Calculated properties

crystal & symmetry & functional & E$_{form}$ [eV atom⁻¹] \\
\hline
monoclinic Zn$_{6}$S$_{3}$SeTe$_{2}$ & Cm, monoclinic & GGA-PBEsol & -0.59 \\